Task: estimate the r2SCAN result for Au on In's site in zinc-blende InAs (F-43m) (neutral, 2 unpaired electrons) (remark: the host's gap nearly or wholly closes in this functional; sensitive to a small gap between the defect's levels).
Answer: on-site force constant of Au (softest direction) 4.4 eV/Å², on-site force constant of Au (intermediate direction) 4.4 eV/Å² and on-site force constant of Au (stiffest direction) 5.9 eV/Å²